wurtzite ZnO [P63mc], Rh on Zn's site, charge 0, spin 3/2, about C3v symmetry, nucleus: Zn with 4 O at 1.96 to 1.98 Å, 3.24 Å from the atom with the most spin, mean of 3 alike; PBEsol on HSE06 geometries (remark: the isotropic part lacks core polarization); isotropic hyperfine coupling constant of ⁶⁷Zn: -0.59 MHz; b(⁶⁷Zn) (hyperfine convention A∥ = a + 2b): -0.18 MHz